First-principles data

| Formula | Space group | Case | Method | Remark | Result |
|---|---|---|---|---|---|
| Au8Al | C2/m | neutral interstitial C, 27-site supercell | DFT (PBEsol) | - | largest shift of a host atom 0.470 Å |
| MgGa(11-20) slab | P-6m2 | 6.3 Å thick film | DFT (PBEsol) | - | work function 3.50 eV |
| CaIrPtSi2(100) slab | P4/nmm | 4.1 Å thick film | hybrid DFT (HSE06) | - | density of states within about 0.2 eV of the Fermi level 0.212 states/eV per atom |
| WCo2Pt | Cmcm | - | LAK | - | density of states within about 0.4 eV of the Fermi level 0.902 states/eV per atom |
| Si3CN4 | Pm | - | DFT (PBEsol) | - | mean electron mass 0.51 electron masses |
| Cd3Zn2S2Se3(11-20) slab | R3m | 4.1 Å thick film | HSEsol | - | electron affinity 3.45 eV |
| Mo2GaB | P6_3/mmc | neutral Mo vacancy defect, supercell size: 32 atoms, reference: pure elements | rev-vdW-DF2 | doubtful: it includes the strain energy of another functional's geometry | defect formation energy 2.36 eV |
| Na2LaSbS4 | P2/m | - | HSEsol | - | volume 23.6 Å³ per atom |
| CrRh2Te4(001) slab | C2/m | 17.8 Å thick film | DFT (r2SCAN) | - | net moment 0.51 μB per atom |
| CaNi3Al2 | P6/mmm | neutral Ni vacancy, 36-atom cell | DFT (r2SCAN) | - | density of states within about 0.4 eV of the Fermi level 0.436 states/eV per atom |
| Ti2CuH2 | I4/mmm | - | DFT (PBEsol) | - | energy of formation -0.36 eV per atom |
| YSbO3 | R3m | - | MACE-MPA-0+D3(BJ) (machine-learned potential) | - | bulk modulus 73 GPa |
| Ru3CoNi2 | Cm | (010) surface, 3.9 Å film | DFT (PBEsol) | - | net moment 0.44 μB per atom |
| TlCuHfS3(110) slab | Cmcm | 3.5 Å thick film | DFT (PBEsol) | - | electron affinity 4.34 eV |
| La2ScIr4Ga3 | C222 | - | DFT (r2SCAN) | - | lattice constant a 6.007 Å; lattice constant b 6.009 Å; lattice constant c 10.82 Å |
| Fe5Co2Ni | Pm | - | DFT (r2SCAN) | - | lattice constant a 2.458 Å; lattice constant b 4.001 Å; lattice constant c 9.326 Å |